Crystal & Space group & System & Functional & Remark & Result \\
\hline
Ba-Pd-Al compound BaPd2Al5 & Immm, #71 & (010) surface plane, 18.3 Å film & DFT (r2SCAN) & - & work function 3.41 eV \\
B20 NiSi & P213 & Cu substituting for Ni, 1 in 16 & SevenNet-0 (machine-learned potential) & - & substitutional energy 1.23 eV \\
Co3Ni5 & Cmmm & Au substituting for Ni (site 3 of 3), 1 in 20 & DFT (r2SCAN) & doubtful: it includes the strain energy of another functional's geometry & substitutional energy 0.81 eV \\
Ti4Ni2P3 & Amm2 & (010) surface, 16.1 Å film & HSEsol & doubtful: it includes the strain energy of another functional's geometry & E_surf 2.50 J/m² \\
AlGa4P3Sb2 & Cm, #8 & neutral point defect Ga(i), 30-atom cell, from the pure elements & DFT-LDA & doubtful: it includes the strain energy of another functional's geometry & E_f 2.10 eV \\
potassium rhodium telluride (KRhTe2) & P-3m1, #164 & (10-10) surface plane, 7.1 Å film & PET-OMAD-S (machine-learned potential) & - & E_surf 0.47 J/m² \\
HfZr2MoN4 & P3m1 & - & hybrid DFT (HSE06) & - & D(E) averaged from about 0.4 eV below to about 0.4 eV above EF 0.388 states/eV per atom \\
calcium manganese antimonide (CaMnSb2) & P4/nmm, #129 & neutral point defect Mn(Sb) (4-fold site), 32-atom cell, from the pure elements & r2SCAN+rVV10 & not the ground state & E_f 2.45 eV \\
1:2 ordered perovskite Ta2MgBa3O9 & - & point defect Hf(Ta), 1 in 6 & hybrid DFT (HSE06) & - & theoretical widest band gap in the vicinity of the Fermi level 4.494 eV; theoretical highest occupied to lowest unoccupied eigenvalue gap 0.281 eV; cell spin magnetic moment 1 μB; largest on-site spin moment 0.221 μB \\
Mg-La-Y compound MgLa2Y & I-4m2, #119 & neutral point defect Mg(La) (site 2 of 2), 36-atom cell & DFT (r2SCAN) & - & D(E) averaged from about 0.4 eV below to about 0.4 eV above EF 1.412 states/eV per atom \\
hafnium silicide (Hf2Si) & I4/mcm, #140 & point defect Ga(Hf), 1 in 16 & hybrid DFT (HSE06) & - & substitutional energy 1.85 eV \\
Ta-W-Mo compound TaW2Mo & F-43m, #216 & neutral point defect V(Mo), 32-atom cell & DFT (PBEsol) & - & D(E) averaged from about 0.4 eV below to about 0.4 eV above EF 0.553 states/eV per atom \\
Y-Sn-Bi compound Y8Sn5Bi & I-4, #82 & neutral point defect Y(Sn) (site 2 of 2), 28-atom cell & DFT (r2SCAN) & - & D(E) averaged from about 0.4 eV below to about 0.4 eV above EF 0.706 states/eV per atom \\
La2PdCuGe2 & P-6m2 & - & rev-vdW-DF2 & - & D(E) averaged from about 0.4 eV below to about 0.4 eV above EF 0.639 states/eV per atom \\
CoSb2-type IrN2 & - & - & DFT (r2SCAN) & - & theoretical E_gap 0.41 eV \\
U-Pt-In compound UPtIn & P-62m, #189 & (10-10) surface plane, 18.9 Å film & DFT (PBEsol) & - & D(E) averaged from about 0.2 eV below to about 0.2 eV above EF 2.263 states/eV per atom; spin polarisation of the electronic states near the Fermi level 73.30 %; largest on-site spin moment 2.220 μB \\
SnPb2SeTe2(11-20) & P3m1, #156 & 11.1 Å film & MS0 & doubtful: it includes the strain energy of another functional's geometry & E_surf 0.33 J/m² \\
magnesium cadmium zinc oxide (MgCdZn4O6) & Pm, #6 & point defect In(Mg), 1 in 4 & WC & doubtful: it includes the strain energy of another functional's geometry & substitutional energy 2.90 eV \\
TiSiO4 & I4_1md, #109 & - & SCAN & - & theoretical E_gap 2.04 eV \\
silver oxide (Ag2O3) & Fdd2, #43 & (110) surface plane, 16.2 Å film & hybrid DFT (HSE06) & - & ionization potential 7.03 eV \\
D019 Co3Mo & - & - & DFT (PBEsol) & - & D(E) averaged from about 0.4 eV below to about 0.4 eV above EF 0.907 states/eV per atom; spin polarisation of the electronic states near the Fermi level -1.31 %; largest on-site spin moment 0.321 μB \\
strontium rhodium germanide (Sr2Rh5Ge4) & Fmmm, #69 & neutral point defect Ge(Rh) (site 3 of 3), 33-atom cell, from the pure elements & OFR2 & doubtful: it includes the strain energy of another functional's geometry & E_f 2.18 eV \\
hafnium titanium indium carbide (Hf2TiInC) & P2/m, #10 & point defect Pb(In), 1 in 6 & hybrid DFT (HSE06) & doubtful: it includes the strain energy of another functional's geometry & substitutional energy 0.65 eV \\
Y-Pd-Ga compound YPd4Ga8 & C2/m, #12 & neutral point defect V(Pd), 26-atom cell, from the pure elements & DFT (PBEsol) & - & E_f 1.42 eV \\